{"compound": "Al1 N1", "system": "S-Li pair (SN–LiAl), charge +2, spin 3/2, about C3v symmetry, nucleus: N with 3 Al at 1.90 to 1.94 Å and 1 Li at 2.05 Å, with the most spin, mean of 3 alike", "method": "PBEsol on HSE06 geometries", "remark": "the ground state is unsure", "isotropic ¹⁴N hyperfine coupling a [MHz]": 5.18, "axial ¹⁴N hyperfine coupling b (A∥ = a + 2b) [MHz]": 9.39, "quadrupole coupling eQVzz/h of ¹⁴N [MHz]": 4.16, "net spin on the atom (in its Voronoi cell) [electrons]": 0.613}